Calculated properties

Compound	Method	Remark	Result
CH2CHCHCH* → CH2CHCCH* + H* on Ru(10-15)	harmonic transition-state theory on RPBE//rev-vdW-DF2	-	log10 of the rate constant of the forward reaction in s⁻¹ at 200 °C 10.0; log10 of the rate constant of the forward reaction in s⁻¹ at 300 °C 10.5; log10 of the rate constant of the forward reaction in s⁻¹ at 400 °C 10.9; log10 of the reverse rate coefficient in s⁻¹ per surface site at 300 °C, for unit coverages of the reacting species 5.9
reaction Mo((CH3)3CN)* + O* → Mo(CH3C(CH2)(CH3)N)* + OH* on Mo(110)	harmonic transition-state theory on optB88-vdW//rev-vdW-DF2	the same calculation in rev-vdW-DF2 missed its lab check on barriers; a bond is so stretched that an adsorbate may be little more than its pieces; a ligand is bound by another atom than usual; the barrier may be far too high, as the path may not begin at the reactant's lowest pose	200 °C forward rate constant per site at unit coverages, log10(k/s⁻¹) -7.1; 300 °C forward rate constant per site at unit coverages, log10(k/s⁻¹) -3.7; 400 °C forward rate constant per site at unit coverages, log10(k/s⁻¹) -1.3